First-principles data

crystal  case  method  remark  A_iso(69Ga) of the atom with the highest spin population, q = 0 [MHz]
interstitial H near the interface of SiO2 on the polar faces of Al0.25Ga0.75N  1.0 Å into the amorphous SiO2 from interface 1, the metal face, (0001), of Al0.25Ga0.75N against SiO2, bonded to 1 O at charge +1, bonded to 1 Ga at charge -1  HSE06  one site in one model; the H stays a proton, with its electrons on the stack's own atoms; this method missed its lab check  3883.9